Computed values

r²SCAN+rVV10 predicts that Cd4AlPTe4 in P21 has a volumetric mass density of 5.36 g cm⁻³, an energy above the convex hull of competing phases of 85 meV per atom and a cohesion energy of 2.74 eV atom⁻¹.
DFT-r2SCAN predicts that gallium (Ga) in Immm has a volumetric mass density of 5.71 g cm⁻³, a cohesion energy of 2.80 eV atom⁻¹ and an electronic density of states at the Fermi level N(E_F) of 0.284 per eV per atom. In the lab, Ga (orthorhombic, Cmce) shows a density of 5.904 g/cm³ (302.8 K, solid). In the lab, Ga (phase not stated) shows a cohesive energy of 66 kcal/mol (heat of vaporization to atoms).
r²SCAN+rVV10 predicts that Bi2O(SO4) in I4_1/a has a volumetric mass density of 6.40 g cm⁻³, an energy above the convex hull of competing phases of 328 meV per atom, a cohesion energy of 3.96 eV atom⁻¹ and an electronic density of states at the Fermi level N(E_F) of 0.20 per eV per atom.
r²SCAN+rVV10 predicts that zirconyl carbonate (ZrO(CO3)) in C2/m has a volumetric mass density of 3.81 g cm⁻³, an energy above the convex hull of competing phases of 56 meV per atom and a cohesion energy of 6.72 eV atom⁻¹.
r²SCAN+rVV10 predicts that Sc2GeS5 in P6_3/mmc has a volumetric mass density of 3.00 g cm⁻³, an energy above the convex hull of competing phases of 150 meV per atom and a cohesion energy of 4.87 eV atom⁻¹.
DFT-r2SCAN predicts that ScZrN in P4/mmm has a volumetric mass density of 5.39 g cm⁻³, an energy above the convex hull of competing phases of 56 meV per atom, a cohesion energy of 6.24 eV atom⁻¹ and an electronic density of states at the Fermi level N(E_F) of 0.50 per eV per atom.
r²SCAN+rVV10 predicts that Zn2In2S5 in Cm (spin-unpolarized) has a volumetric mass density of 4.53 g cm⁻³ and a cohesion energy of 3.52 eV atom⁻¹.
DFT-r2SCAN predicts that CuSc2TaN4 in Fmm2 has a volumetric mass density of 7.37 g cm⁻³, an energy above the convex hull of competing phases of 119 meV per atom, a cohesion energy of 6.28 eV atom⁻¹ and an electronic density of states at the Fermi level N(E_F) of 0.13 per eV per atom.
r²SCAN+rVV10 predicts that ScTi4P5 in P63/mmc has a volumetric mass density of 4.06 g cm⁻³, an energy above the convex hull of competing phases of 125 meV per atom, a cohesion energy of 5.44 eV atom⁻¹ and an electronic density of states at the Fermi level N(E_F) of 0.57 per eV per atom.
DFT-r2SCAN gives TaCo3B2 in P6_3/mmc a volumetric mass density of 10.93 g cm⁻³, an energy above the convex hull of competing phases of 42 meV per atom, a cohesion energy of 6.13 eV atom⁻¹ and an electronic density of states at the Fermi level N(E_F) of 0.49 per eV per atom.
r²SCAN+rVV10 gives Ag4MnO3S in P-1 a volumetric mass density of 7.26 g cm⁻³, an energy above the convex hull of competing phases of 84 meV per atom, a cohesion energy of 3.96 eV atom⁻¹ and an electronic density of states at the Fermi level N(E_F) of 0.12 per eV per atom.
r²SCAN+U gives CoIrO3 in P-1 a volumetric mass density of 9.34 g cm⁻³ and an energy above the convex hull of competing phases of 117 meV per atom.
DFT-r2SCAN predicts that aluminum orthoborate (AlBO3) in C2/c has a volumetric mass density of 3.81 g cm⁻³, an energy above the convex hull of competing phases of 51 meV per atom and a cohesion energy of 6.57 eV atom⁻¹.
DFT-r2SCAN gives YInN2 in Fd-3m a volumetric mass density of 7.07 g cm⁻³, an energy above the convex hull of competing phases of 90 meV per atom and a cohesion energy of 4.96 eV atom⁻¹.
DFT-r2SCAN gives RbMnGa3 in Pm-3m a volumetric mass density of 5.25 g cm⁻³, a cohesion energy of 2.50 eV atom⁻¹ and an electronic density of states at the Fermi level N(E_F) of 0.194 per eV per atom.
DFT-r2SCAN predicts that LaMn3AlN4 in P-1 has a volumetric mass density of 5.83 g cm⁻³, an energy above the convex hull of competing phases of 71 meV per atom and a cohesion energy of 5.01 eV atom⁻¹.
DFT-r2SCAN gives TiNi3 in R-3m a volumetric mass density of 8.16 g cm⁻³, an energy above the convex hull of competing phases of -93 meV per atom, a cohesion energy of 5.12 eV atom⁻¹ and an electronic density of states at the Fermi level N(E_F) of 0.24 per eV per atom.
DFT-r2SCAN gives Fe3N3H2 in P-1 a volumetric mass density of 4.18 g cm⁻³ and a cohesion energy of 4.13 eV atom⁻¹.
DFT-r2SCAN gives MnAl2Sn in P-1 a volumetric mass density of 4.81 g cm⁻³, an energy above the convex hull of competing phases of 48 meV per atom, a cohesion energy of 3.57 eV atom⁻¹ and an electronic density of states at the Fermi level N(E_F) of 0.29 per eV per atom.
DFT-r2SCAN gives CaSnN2 in R-3m a volumetric mass density of 5.94 g cm⁻³, an energy above the convex hull of competing phases of -85 meV per atom and a cohesion energy of 4.33 eV atom⁻¹.
DFT-r2SCAN gives Cu5ScO4 in P4/mmm a volumetric mass density of 6.26 g cm⁻³, an energy above the convex hull of competing phases of 235 meV per atom, a cohesion energy of 4.60 eV atom⁻¹ and an electronic density of states at the Fermi level N(E_F) of 0.17 per eV per atom.
r²SCAN+U predicts that La4Cu3MoO12 in P6_3/mmc has a volumetric mass density of 5.73 g cm⁻³ and an energy above the convex hull of competing phases of 25 meV per atom.
DFT-r2SCAN gives BaNiFe10TcO19 in P63mc a volumetric mass density of 5.56 g cm⁻³, an energy above the convex hull of competing phases of 3 meV per atom and a cohesion energy of 5.32 eV atom⁻¹.
DFT-r2SCAN predicts that Ca4C3 in P2/m has a volumetric mass density of 2.13 g cm⁻³, an energy above the convex hull of competing phases of 78 meV per atom, a cohesion energy of 4.58 eV atom⁻¹ and an electronic density of states at the Fermi level N(E_F) of 0.27 per eV per atom.
DFT-r2SCAN gives V2CrAl in F-43m a volumetric mass density of 5.30 g cm⁻³, an energy above the convex hull of competing phases of 73 meV per atom, a cohesion energy of 4.26 eV atom⁻¹ and an electronic density of states at the Fermi level N(E_F) of 0.59 per eV per atom.
r²SCAN+U predicts that Fe2W2O9 in Cmc21 has a volumetric mass density of 5.67 g cm⁻³ and an energy above the convex hull of competing phases of 71 meV per atom.
r²SCAN+rVV10 predicts that 2H-vanadium diselenide in P6_3/mmc has a volumetric mass density of 5.64 g cm⁻³, an energy above the convex hull of competing phases of 6 meV per atom and a cohesion energy of 4.30 eV atom⁻¹.
r²SCAN+U+rVV10 predicts that Bi3Fe2SbO10 in Pnnm has a volumetric mass density of 8.01 g cm⁻³.
DFT-r2SCAN gives YMo5 in Cmcm a volumetric mass density of 8.54 g cm⁻³, an energy above the convex hull of competing phases of 93 meV per atom, a cohesion energy of 5.29 eV atom⁻¹ and an electronic density of states at the Fermi level N(E_F) of 0.68 per eV per atom.
r²SCAN+U gives MnGa3O6 in C2/c a volumetric mass density of 5.64 g cm⁻³ and an energy above the convex hull of competing phases of 63 meV per atom.
DFT-r2SCAN predicts that TiTa3N6 in Cmcm has a volumetric mass density of 9.14 g cm⁻³, a cohesion energy of 6.91 eV atom⁻¹ and an electronic density of states at the Fermi level N(E_F) of 0.157 per eV per atom.
DFT-r2SCAN predicts that Mg3SbN in P63/mmc has a volumetric mass density of 4.14 g cm⁻³, an energy above the convex hull of competing phases of 10 meV per atom and a cohesion energy of 3.24 eV atom⁻¹.